Relaxed structures from a DFT study of an As vacancy near the interface of Al2O3 on In-terminated InAs(001)

They can include metastable forms and reference structures, such as a clean host or a free molecule. Learned potentials proposed many of the starting structures, and made any amorphous part.

A periodic cell (Al62As39H2In48O104, charge -2, net moment 1 μB), relaxed in HSE06:
255
Lattice="12.2171 0 0 0 12.2171 0 -0.1269 -0.2775 28.9809" pbc="T T T"
In 3.288 5.472 0.045
In 2.667 0.174 0.332
In 6.343 8.792 0.545
In 6.155 3.067 0.703
In 8.989 6.178 0.697
In 11.966 8.928 0.654
In 9.377 11.731 0.693
As 1.378 4.214 1.486
As 4.48 7.332 1.661
As 1.457 10.57 1.827
As 10.767 1.329 1.935
As 4.402 1.482 1.859
As 7.471 10.604 2.037
As 7.592 4.595 2.216
As 10.63 7.41 2.303
In 3.005 8.945 3.243
In 2.858 2.995 3.344
In 0.026 5.685 3.447
In 9.162 2.891 3.48
In 5.926 6.071 3.541
In 0.016 12.03 3.53
In 5.919 12.164 3.451
In 9.079 9.128 3.619
As 1.481 7.444 4.836
As 7.541 1.391 4.929
As 4.376 4.479 4.932
As 4.504 10.451 4.855
As 1.524 1.399 4.95
As 7.552 7.513 5.024
As 10.774 4.166 5.141
As 10.564 10.729 5.121
In 5.992 2.959 6.38
In 9.132 5.874 6.41
In 12.134 9.005 6.366
In 3.038 12.023 6.386
In 2.929 6.008 6.511
In 6.054 9.063 6.508
In 9.158 0.296 6.841
In 12.175 2.448 6.846
As 4.517 1.379 7.939
As 7.575 4.388 7.939
As 10.612 7.466 7.926
As 1.429 10.575 7.887
As 1.417 4.41 7.969
As 4.531 7.503 7.989
As 7.549 10.638 7.972
In 12.145 0.321 9.003
In 9.111 2.488 9.135
In 2.983 9.089 9.424
In 9.109 9.086 9.418
In 3.007 2.947 9.465
In 12.032 5.849 9.487
In 6.098 5.955 9.485
In 6.018 12.101 9.542
As 10.704 10.799 10.695
As 1.436 7.48 10.808
As 10.445 4.227 10.912
As 1.425 1.422 10.952
As 7.515 1.478 11.038
As 4.543 4.427 11.008
As 7.624 7.511 10.984
As 4.451 10.596 11.035
In -0.026 9.143 12.183
In 9.111 -0.116 12.376
In 2.912 5.981 12.369
In 2.945 -0.02 12.528
In 12.06 2.852 12.499
In 9.13 5.933 12.503
In 6.036 9.021 12.461
In 6.005 2.935 12.641
As 10.842 7.546 13.756
As 4.38 7.517 13.877
As 1.397 10.569 13.924
As 7.524 10.657 13.9
As 1.407 4.448 13.95
As 10.642 1.225 14.145
As 4.442 1.401 14.213
As 7.484 4.544 14.182
In 9.237 9.134 15.098
In 8.766 2.574 15.355
In 3.147 3.293 15.509
In -0.013 6.017 15.467
In 2.945 9.155 15.462
In 5.714 6.011 15.579
H 8.293 7.709 15.666
In 12.003 11.664 15.661
In 5.901 11.879 15.674
O 7.2 1.323 16.007
O 4.728 10.095 16.109
O 10.988 9.902 16.245
O 3.996 5.014 16.479
O 10.88 5.217 16.713
O 6.381 7.56 16.869
O 1.381 6.714 16.977
O 3.755 7.702 17.138
O 1.138 0.081 17.214
Al 5.147 8.758 17.189
O 8.278 9.835 17.248
O 2.38 2.617 17.346
O 8.933 2.658 17.414
Al 3.021 6.095 17.543
Al 7.939 8.101 17.548
O 1.746 9.638 17.463
O 9.723 7.75 17.63
Al 7.262 1.344 17.769
O 11.467 1.848 17.827
Al 9.793 5.977 17.759
Al 10.738 9.2 17.833
O 6.02 0.059 17.931
Al 0.925 1.689 17.937
O 8.165 5.333 17.864
Al 1.351 8.08 18.111
O 8.665 0.46 18.449
Al 1.843 11.156 18.357
Al 8.658 10.953 18.519
Al 8.222 3.765 18.569
O 5.66 9.611 18.6
Al 9.982 1.757 18.712
O 6.734 2.775 18.74
O 10.421 10.659 18.793
O 2.619 4.883 18.947
O 12.003 8.453 18.887
O 3.41 11.504 18.895
Al 2.938 3.143 18.958
Al 5.082 11.234 18.97
O 2.413 7.366 19.325
O 7.528 7.73 19.274
O 5.535 5.119 19.44
O 10.055 5.899 19.502
O 1.604 2.14 19.61
O 9.222 3.045 19.863
Al 6.394 6.505 19.879
O 8.022 10.226 19.947
O 0.774 11.544 19.861
Al 5.806 3.535 20.046
O 4.237 2.641 20.075
Al 11.182 11.512 20.141
Al 6.556 9.155 20.17
O 10.61 0.935 20.308
O 0.243 6.174 20.343
Al 1.956 5.711 20.419
O 5.273 7.809 20.362
O 11.558 3.387 20.522
Al 11.636 7.816 20.533
Al 3.567 7.911 20.543
Al 11.152 5.033 20.55
O 5.531 10.793 20.748
Al 9.098 6.595 20.869
O 9.89 8.154 20.957
Al 0.859 2.813 21.061
O 7.485 6.066 21.228
O 2.984 9.425 21.218
Al 1.528 -0.041 21.391
Al 10.101 2.387 21.372
Al 8.917 9.73 21.413
O 3.115 6.508 21.502
O 10.593 10.538 21.507
O 3.286 0.098 21.599
Al 4.235 1.645 21.627
O 6.704 3.571 21.573
O 1.734 4.249 21.592
O 5.929 1.08 21.654
O 10.134 5.505 21.892
O 0.289 8.302 21.922
O 7.35 8.804 21.919
Al 4.076 10.667 21.911
O 0.827 1.408 22.113
Al 6.595 11.728 22.231
O 8.772 1.662 22.346
O 8.27 11.154 22.346
O 0.838 10.945 22.43
Al 1.646 9.345 22.464
Al 7.079 2.165 22.609
Al 7.092 5.128 22.698
O 3.842 2.699 22.916
O 10.973 2.976 22.96
O 5.295 5.15 23.004
Al 4.051 6.397 22.968
Al 11.419 10.764 23.073
O 4.835 7.906 23.179
O 5.357 10.921 23.154
Al 8.974 0.183 23.449
Al 1.551 4.608 23.391
O 0.164 5.626 23.435
Al 6.544 8.146 23.366
O 10.844 0.206 23.497
O 8.454 4.322 23.522
Al 10.468 4.946 23.601
O 3.005 10.414 23.581
Al 12.067 1.702 23.659
O 7.157 0.564 23.782
Al 0.035 7.445 23.815
O 1.783 8.244 23.786
Al 4.797 3.711 23.923
O 7.245 6.61 23.931
O 2.905 5.592 24.084
O 6.351 2.828 24.178
O 11.493 9.382 24.154
O 1.099 3.148 24.274
O 10.487 6.726 24.284
Al 4.265 11.3 24.435
O 4.488 0.67 25.037
O 6.578 9.052 24.964
Al 2.603 9.194 25.047
O 8.922 11.323 24.962
Al 8.331 3.614 25.129
O 0.579 0.926 25.248
Al 6.495 1.259 25.33
O 10.061 4.158 25.346
Al 7.489 10.437 25.549
O 4.494 4.417 25.56
Al 7.24 6.354 25.713
O 0.445 7.591 25.68
Al 3.601 6.005 25.78
O 3.487 7.823 25.782
O 4.215 10.158 25.767
O 8.188 1.993 25.895
Al 1.317 2.467 25.883
Al 11.952 9.277 25.89
Al 10.368 6.854 26.006
O 1.403 10.198 25.976
Al 5.143 8.454 26.103
O 7.228 4.598 26.163
O 6.446 11.704 26.215
O 5.618 6.759 26.294
O 11.355 10.92 26.439
Al 0.644 11.799 26.425
O 8.658 7.052 26.468
Al 4.104 1.329 26.631
Al 9.674 11.177 26.572
O 5.642 2.177 26.7
O 2.757 2.296 26.744
Al 5.656 3.951 26.785
O 10.662 8.407 26.833
Al 10.93 4.04 26.862
O 0.224 3.169 27.037
O 11.441 5.727 26.98
O 8.421 9.945 26.951
O 2.39 5.711 27.076
Al 0.803 6.621 27.125
Al 5.12 10.937 27.116
Al 8.726 1.798 27.626
O 5.53 9.333 27.684
O 4.049 -0.084 27.752
O 9.429 0.181 27.756
Al 9.104 8.541 27.76
O 10.104 2.869 27.9
O 0.936 0.358 28.005
H 9.363 5.121 28.241
O 5.021 4.249 28.402
O 0.905 7.552 28.546
O 7.52 1.782 28.821
In 11.982 2.09 28.851
O 8.01 7.704 28.918
O 10.073 9.637 28.978

A periodic cell (Al62As39H2In48O104, charge -3), relaxed in HSE06:
255
Lattice="12.2171 0 0 0 12.2171 0 -0.1269 -0.2775 28.9809" pbc="T T T"
In 3.32 5.455 0.045
In 2.704 0.149 0.343
In 6.352 8.767 0.541
In 8.976 6.098 0.604
In 11.985 8.941 0.621
In 6.173 3.036 0.707
In 9.377 11.729 0.699
As 1.449 4.168 1.482
As 4.505 7.303 1.668
As 1.494 10.546 1.807
As 10.787 1.319 1.922
As 4.468 1.427 1.876
As 7.482 10.571 2.033
As 7.614 4.56 2.208
As 10.66 7.315 2.158
In 3.039 8.93 3.253
In 2.932 2.946 3.358
In 0.075 5.683 3.385
In 9.193 2.872 3.491
In 9.09 8.971 3.492
In 0.063 12.03 3.499
In 5.984 12.132 3.523
In 5.948 6.026 3.554
As 1.54 7.388 4.815
As 1.564 1.381 4.938
As 4.497 10.447 4.883
As 10.666 10.491 4.909
As 7.667 1.317 5.009
As 4.462 4.402 4.971
As 7.562 7.479 5.027
As 10.797 4.236 5.067
In 9.158 5.866 6.438
In 0.04 8.979 6.4
In 6.072 2.87 6.468
In 2.99 5.969 6.513
In 6.034 9.02 6.513
In 2.96 11.95 6.46
In 9.32 12.059 6.643
In -0.008 2.587 6.724
As 10.605 7.501 7.924
As 4.465 1.371 7.951
As 7.655 4.338 8.012
As 1.434 4.454 7.978
As 4.531 7.483 8.013
As 7.513 10.583 7.979
As 1.25 10.691 7.992
In 11.071 0.85 8.69
In 2.921 9.157 9.329
In 6.01 -0.089 9.518
In 2.883 2.875 9.513
In 6.082 5.909 9.506
In 12.055 5.929 9.48
In 9.093 9.089 9.479
In 9.188 2.76 9.61
As 10.679 10.846 10.669
As 1.16 1.288 10.757
As 1.443 7.545 10.816
As 4.472 4.398 11.006
As 7.564 7.514 11.012
As 4.407 10.631 10.996
As 7.442 1.481 11.12
As 10.53 4.471 11.135
In 12.144 9.194 12.162
In 2.828 0.058 12.397
In 2.881 6 12.361
In 5.961 9.056 12.444
In 9.084 12.069 12.38
In 12.115 2.821 12.479
In 9.079 6.067 12.632
In 5.919 2.942 12.676
As 10.842 7.634 13.826
As 4.341 7.532 13.892
As 1.378 10.62 13.894
As 7.463 10.664 13.91
As 1.392 4.461 13.959
As 10.614 1.242 14.137
As 4.351 1.383 14.194
As 7.441 4.554 14.197
In 9.206 9.2 15.129
In 8.741 2.581 15.349
In 2.92 9.214 15.426
In 3.126 3.294 15.499
In -0.03 6.027 15.475
In 5.696 6.025 15.575
In 11.991 11.696 15.643
H 8.293 7.732 15.7
In 5.857 11.903 15.662
O 7.163 1.345 16.011
O 4.689 10.108 16.139
O 10.975 9.952 16.272
O 3.997 5.003 16.476
O 10.862 5.229 16.726
O 6.353 7.572 16.873
O 1.372 6.697 16.998
O 1.132 0.093 17.217
O 3.729 7.691 17.197
Al 5.109 8.758 17.203
O 8.251 9.853 17.245
O 2.376 2.631 17.355
O 8.924 2.663 17.413
Al 3.014 6.073 17.524
Al 7.925 8.113 17.533
O 1.743 9.646 17.455
O 9.718 7.774 17.65
Al 7.248 1.349 17.769
O 11.467 1.865 17.842
Al 9.783 5.999 17.77
Al 10.755 9.208 17.841
O 6.002 0.071 17.941
Al 0.925 1.699 17.941
O 8.157 5.347 17.887
Al 1.378 8.082 18.11
O 8.657 0.466 18.445
Al 1.835 11.163 18.351
Al 8.654 10.957 18.519
Al 8.221 3.77 18.57
O 5.64 9.614 18.61
Al 9.975 1.763 18.709
O 6.734 2.78 18.75
O 10.411 10.657 18.811
O 12.018 8.458 18.888
O 3.395 11.506 18.913
Al 2.939 3.152 18.964
O 2.626 4.894 18.953
Al 5.07 11.238 18.971
O 7.518 7.745 19.265
O 2.377 7.387 19.381
O 5.535 5.124 19.453
O 10.057 5.909 19.51
O 1.609 2.142 19.617
O 9.225 3.054 19.865
Al 6.4 6.511 19.874
O 8.018 10.233 19.95
O 0.768 11.547 19.863
O 4.239 2.647 20.083
Al 5.808 3.539 20.053
Al 11.179 11.516 20.146
Al 6.554 9.159 20.166
O 10.602 0.937 20.309
Al 1.959 5.73 20.421
O 0.239 6.169 20.355
O 5.277 7.81 20.376
O 11.561 3.385 20.53
Al 11.15 5.03 20.549
Al 11.648 7.817 20.53
Al 3.571 7.912 20.558
O 5.533 10.803 20.751
Al 9.107 6.596 20.881
O 9.899 8.156 20.963
Al 0.865 2.817 21.065
O 7.492 6.07 21.226
O 2.994 9.43 21.233
Al 1.532 -0.04 21.388
Al 10.105 2.389 21.372
Al 8.921 9.731 21.41
O 3.129 6.502 21.514
O 10.598 10.54 21.515
O 3.288 0.104 21.607
Al 4.238 1.65 21.632
O 6.713 3.572 21.578
O 1.742 4.251 21.591
O 5.932 1.084 21.663
O 10.137 5.498 21.896
O 0.295 8.298 21.928
O 7.356 8.806 21.918
Al 4.081 10.675 21.915
O 0.83 1.409 22.113
Al 6.6 11.728 22.227
O 8.779 1.662 22.348
O 8.276 11.156 22.344
O 0.845 10.946 22.431
Al 1.651 9.346 22.468
Al 7.087 2.165 22.613
Al 7.105 5.127 22.697
O 3.844 2.705 22.921
O 10.978 2.977 22.966
O 5.31 5.147 23.013
Al 4.065 6.393 22.975
Al 11.427 10.765 23.078
O 4.845 7.903 23.193
O 5.366 10.92 23.155
Al 1.566 4.603 23.389
O 0.178 5.62 23.435
Al 6.555 8.145 23.364
Al 8.983 0.181 23.451
O 10.853 0.209 23.499
O 8.462 4.316 23.526
Al 10.485 4.938 23.602
O 3.012 10.42 23.589
Al 12.076 1.702 23.662
O 7.169 0.559 23.784
Al 0.045 7.44 23.809
O 1.795 8.245 23.789
Al 4.808 3.708 23.929
O 7.262 6.609 23.924
O 2.917 5.585 24.089
O 6.356 2.82 24.179
O 11.505 9.383 24.156
O 1.11 3.143 24.271
O 10.499 6.719 24.28
Al 4.279 11.299 24.439
O 4.503 0.668 25.035
O 6.591 9.05 24.959
Al 2.621 9.194 25.047
O 8.94 11.315 24.96
Al 8.352 3.612 25.132
O 0.592 0.923 25.25
Al 6.51 1.256 25.331
O 10.08 4.156 25.349
Al 7.504 10.433 25.543
O 4.509 4.413 25.565
Al 7.257 6.352 25.706
O 0.443 7.574 25.67
Al 3.614 5.999 25.783
O 3.5 7.818 25.784
O 4.23 10.153 25.767
O 8.206 1.991 25.892
Al 1.331 2.465 25.882
Al 11.969 9.271 25.891
Al 10.389 6.853 26.003
O 1.418 10.189 25.977
Al 5.157 8.449 26.099
O 7.24 4.595 26.154
O 6.46 11.698 26.211
O 5.635 6.755 26.286
O 11.374 10.916 26.44
Al 0.663 11.795 26.429
O 8.675 7.051 26.454
Al 4.12 1.325 26.63
Al 9.691 11.158 26.576
O 5.66 2.17 26.699
O 2.777 2.299 26.732
Al 5.676 3.943 26.785
O 10.675 8.407 26.831
Al 10.942 4.037 26.872
O 8.43 9.932 26.942
O 0.242 3.172 27.034
O 11.449 5.727 26.999
O 2.404 5.7 27.073
Al 0.821 6.615 27.119
Al 5.139 10.929 27.117
Al 8.751 1.786 27.623
O 4.068 -0.088 27.746
O 5.544 9.324 27.68
O 9.441 0.167 27.75
Al 9.115 8.534 27.76
O 10.132 2.852 27.904
O 0.974 0.354 28.004
H 9.224 5.05 28.103
O 5.049 4.234 28.403
O 0.94 7.589 28.506
O 7.539 1.763 28.809
In 12.025 2.085 28.858
O 8.021 7.679 28.905
O 10.079 9.645 28.962

A periodic cell (Al62As39H2In48O104, charge -4, net moment 1 μB), relaxed in HSE06:
255
Lattice="12.2171 0 0 0 12.2171 0 -0.1269 -0.2775 28.9809" pbc="T T T"
In 3.299 5.473 0.054
In 2.662 0.203 0.338
In 6.34 8.805 0.562
In 11.969 8.988 0.634
In 6.145 3.087 0.722
In 8.977 6.182 0.662
In 9.369 11.759 0.715
As 1.394 4.224 1.479
As 4.469 7.352 1.664
As 1.484 10.582 1.81
As 10.768 1.351 1.938
As 4.393 1.5 1.854
As 7.455 10.625 2.039
As 7.566 4.644 2.197
As 10.624 7.444 2.222
In 3.015 8.967 3.281
In 2.852 2.992 3.373
In 0.021 5.751 3.391
In 5.899 -0.029 3.469
In 9.145 2.953 3.466
In 0.05 12.039 3.518
In 5.903 6.096 3.567
In 9.08 9.116 3.593
As 1.495 7.44 4.84
As 7.548 1.41 4.894
As 4.494 10.484 4.893
As 1.492 1.426 4.971
As 10.768 4.275 5.047
As 4.382 4.476 4.954
As 7.532 7.549 5.03
As 10.603 10.682 5.056
In 6.031 2.961 6.405
In 9.111 5.885 6.397
In 12.165 9.013 6.386
In 2.977 12.032 6.429
In 2.888 5.96 6.554
In 6.08 9.12 6.558
In 9.374 0.416 6.715
In 11.859 2.344 6.748
As 4.521 1.377 7.941
As 1.305 4.293 7.887
As 10.613 7.463 7.923
As 7.67 10.733 7.913
As 7.65 4.341 7.979
As 4.535 7.494 7.977
As 1.36 10.617 7.963
In 11.888 0.36 9.146
In 9.305 2.385 9.191
In 2.942 2.922 9.431
In 2.974 9.091 9.394
In 9.097 9.084 9.406
In 12.049 5.816 9.453
In 6.101 5.91 9.454
In 6.077 12.109 9.511
As 1.449 7.452 10.799
As 10.679 10.686 10.814
As 1.427 1.376 10.972
As 10.472 4.246 10.955
As 4.521 4.388 10.982
As 7.613 7.483 10.969
As 4.482 10.589 10.999
As 7.54 1.485 11.052
In -0.028 9.053 12.225
In 2.921 5.952 12.354
In 6.029 8.996 12.431
In 9.088 12.071 12.399
In 2.978 -0.037 12.509
In 12.092 2.838 12.497
In 9.127 5.924 12.503
In 5.987 2.902 12.625
As 10.841 7.488 13.815
As 4.383 7.493 13.882
As 1.41 10.55 13.907
As 7.505 10.616 13.916
As 1.419 4.433 13.971
As 10.648 1.213 14.149
As 4.451 1.368 14.233
As 7.473 4.521 14.177
In 9.25 9.121 15.089
In 8.767 2.556 15.346
In 2.956 9.153 15.432
In 3.159 3.261 15.499
In -0.012 5.968 15.501
In 5.729 5.989 15.572
In 12.018 11.65 15.636
H 8.29 7.708 15.705
In 5.91 11.854 15.673
O 7.216 1.297 16.018
O 4.715 10.077 16.143
O 10.993 9.898 16.251
O 4.011 4.982 16.482
O 10.903 5.183 16.785
O 6.366 7.541 16.892
O 1.386 6.685 17.004
O 1.143 0.079 17.219
O 3.741 7.676 17.202
Al 5.129 8.734 17.213
O 8.274 9.831 17.256
O 2.386 2.616 17.358
O 8.937 2.648 17.418
Al 3.027 6.056 17.52
Al 7.939 8.095 17.533
O 1.753 9.632 17.477
O 9.727 7.746 17.643
Al 7.272 1.332 17.773
Al 9.796 5.976 17.779
Al 10.749 9.191 17.831
Al 0.935 1.685 17.942
O 11.48 1.858 17.854
O 8.168 5.33 17.883
O 6.032 0.05 17.953
Al 1.374 8.07 18.116
Al 1.849 11.152 18.355
O 8.676 0.454 18.464
Al 8.662 10.945 18.521
Al 8.229 3.756 18.568
O 5.652 9.602 18.616
Al 9.988 1.757 18.715
O 6.741 2.766 18.745
O 10.424 10.648 18.8
O 12.01 8.442 18.884
O 3.41 11.506 18.912
Al 2.942 3.148 18.962
O 2.628 4.89 18.956
Al 5.083 11.228 18.974
O 7.534 7.732 19.274
O 5.542 5.114 19.44
O 2.374 7.383 19.389
O 10.051 5.907 19.522
O 1.613 2.141 19.623
O 9.228 3.046 19.869
Al 6.402 6.502 19.869
O 0.776 11.547 19.863
Al 5.813 3.531 20.044
O 8.023 10.228 19.955
O 4.244 2.642 20.076
Al 11.185 11.512 20.139
Al 6.562 9.149 20.17
O 10.614 0.933 20.316
Al 1.957 5.732 20.419
O 0.234 6.166 20.359
O 5.279 7.801 20.368
O 11.56 3.386 20.538
Al 11.642 7.813 20.527
Al 11.144 5.03 20.56
Al 3.573 7.91 20.561
O 5.536 10.796 20.756
Al 9.096 6.601 20.882
O 9.896 8.156 20.968
Al 0.867 2.821 21.067
O 7.483 6.066 21.229
O 2.995 9.431 21.227
Al 1.53 -0.032 21.388
Al 10.105 2.385 21.378
Al 8.922 9.731 21.416
O 3.128 6.5 21.514
O 10.595 10.543 21.508
O 3.288 0.104 21.603
Al 4.237 1.65 21.627
O 6.708 3.571 21.572
O 1.736 4.258 21.595
O 5.93 1.083 21.657
O 10.127 5.501 21.903
O 0.292 8.307 21.917
O 7.357 8.802 21.921
Al 4.079 10.674 21.917
O 0.829 1.414 22.116
Al 6.597 11.728 22.23
O 8.773 1.659 22.345
O 0.841 10.953 22.428
O 8.273 11.152 22.353
Al 1.648 9.351 22.459
Al 7.082 2.167 22.612
Al 7.092 5.126 22.697
O 3.835 2.708 22.909
O 10.967 2.977 22.97
O 5.298 5.146 23.008
Al 4.058 6.396 22.976
Al 11.421 10.772 23.072
O 4.839 7.908 23.174
O 5.361 10.926 23.159
Al 1.555 4.617 23.392
O 0.165 5.633 23.436
Al 6.546 8.147 23.365
Al 8.976 0.184 23.457
O 10.845 0.212 23.493
O 8.447 4.314 23.524
Al 10.476 4.954 23.609
O 3.007 10.425 23.58
Al 12.069 1.709 23.661
O 7.16 0.565 23.781
Al 0.035 7.456 23.813
O 1.787 8.253 23.78
Al 4.792 3.709 23.926
O 7.247 6.61 23.925
O 2.907 5.598 24.089
O 11.494 9.388 24.145
O 6.338 2.822 24.169
O 1.099 3.156 24.27
O 10.486 6.735 24.278
Al 4.268 11.307 24.438
O 4.479 0.68 25.023
O 6.575 9.058 24.955
Al 2.601 9.204 25.045
O 8.926 11.33 24.967
Al 8.342 3.623 25.136
O 0.576 0.937 25.24
Al 6.496 1.266 25.326
O 10.064 4.18 25.349
Al 7.485 10.447 25.537
O 4.496 4.421 25.557
Al 7.235 6.356 25.709
O 0.44 7.602 25.665
Al 3.606 6.013 25.788
O 3.486 7.833 25.777
O 4.211 10.165 25.767
O 8.19 2.002 25.886
Al 1.311 2.478 25.883
Al 11.947 9.286 25.886
Al 10.361 6.862 26.002
O 1.397 10.209 25.961
Al 5.14 8.464 26.104
O 7.224 4.601 26.154
O 6.435 11.71 26.2
O 5.609 6.763 26.275
O 11.35 10.932 26.425
Al 0.639 11.81 26.42
O 8.651 7.054 26.453
Al 4.101 1.333 26.623
Al 9.668 11.17 26.595
O 5.64 2.178 26.685
O 2.762 2.314 26.721
Al 5.657 3.948 26.784
O 10.645 8.423 26.809
Al 10.928 4.058 26.875
O 8.399 9.946 26.937
O 0.22 3.184 27.03
O 11.443 5.747 26.979
O 2.387 5.726 27.07
Al 0.807 6.642 27.116
Al 5.119 10.942 27.119
Al 8.724 1.812 27.627
O 4.047 -0.075 27.74
O 5.529 9.338 27.678
O 9.404 0.19 27.754
Al 9.099 8.561 27.759
O 10.102 2.879 27.895
O 0.941 0.376 27.984
H 9.321 5.124 28.188
O 5.024 4.26 28.389
O 0.901 7.631 28.493
O 7.5 1.819 28.798
In 12 2.111 28.873
O 8.001 7.721 28.897
O 10.071 9.695 28.925
